r²SCAN+U run on monoclinic Tc3Cu2La2O10 (#14) finished: μ_0M_s = 0.00 T, abs((N_↑ − N_↓)/(N_↑ + N_↓)) at EF = 0.00 %, E(lowest non-FM order) − E(FM) = -136 meV per magnetic atom
r²SCAN+rVV10 run on YZr2Te3 (P-6m2) finished: μ_0M_s = 0.00 T, abs((N_↑ − N_↓)/(N_↑ + N_↓)) at EF = 0.00 %, E(lowest non-FM order) − E(FM) = -10 meV per magnetic atom
r²SCAN+rVV10 run on triclinic CoGeS4 (#1) finished: μ_0M_s = 0.00 T, E(lowest non-FM order) − E(FM) = -5 meV per magnetic atom
r²SCAN+U run on rhombohedral InNiBaO4 (#148) finished: μ_0M_s = 0.00 T, E(lowest non-FM order) − E(FM) = -2 meV per magnetic atom
r²SCAN+rVV10 run on GeTaS4 (P21/m) finished: μ_0M_s = 0.00 T, abs((N_↑ − N_↓)/(N_↑ + N_↓)) at EF = 0.00 %, E(lowest non-FM order) − E(FM) = -28 meV per magnetic atom
r²SCAN+U run on MnVO3 (P-1) finished: μ_0M_s = 0.00 T, E(lowest non-FM order) − E(FM) = -9 meV per magnetic atom
r²SCAN+U+rVV10 run on triclinic CoSb2S2O4F12 (#2) (remark: the magnetic order is undecided) finished: μ_0M_s = 0.11 T, E(lowest non-FM order) − E(FM) = 0.0 meV per magnetic atom
DFT (r2SCAN) run on CuO (Cccm) finished: μ_0M_s = 0.00 T, E(lowest non-FM order) − E(FM) = -80 meV per magnetic atom
DFT (r2SCAN) run on cubic RuTiSrKO6 (#216) finished: μ_0M_s = 0.00 T, abs((N_↑ − N_↓)/(N_↑ + N_↓)) at EF = 0.00 %, E(lowest non-FM order) − E(FM) = -140.5 meV per magnetic atom
DFT (r2SCAN) run on tetragonal Sn3PtTa2 (#123) (remark: the magnetic order is undecided) finished: μ_0M_s = 0.00 T, abs((N_↑ − N_↓)/(N_↑ + N_↓)) at EF = 0.00 %, E(lowest non-FM order) − E(FM) = -1 meV per magnetic atom
r²SCAN+U run on SrZnNiO3 (Pmc21) finished: μ_0M_s = 0.05 T, E(lowest non-FM order) − E(FM) = -79 meV per magnetic atom
DFT (r2SCAN) run on monoclinic Fe5N (#10) finished: μ_0M_s = 2.37 T, abs((N_↑ − N_↓)/(N_↑ + N_↓)) at EF = 65 %, E(lowest non-FM order) − E(FM) = 35 meV per magnetic atom
DFT (r2SCAN) run on tetragonal RuK2O2 (#139) finished: μ_0M_s = 0.00 T, abs((N_↑ − N_↓)/(N_↑ + N_↓)) at EF = 0.00 %
DFT (r2SCAN) run on GaRuO3 (P-3m1) finished: μ_0M_s = 0.00 T, abs((N_↑ − N_↓)/(N_↑ + N_↓)) at EF = 0.00 %
DFT (r2SCAN) run on cubic TaRuK2O6 (#225) finished: μ_0M_s = 0.00 T
DFT (r2SCAN) run on double perovskite IrCaBa2O6 finished: μ_0M_s = 0.00 T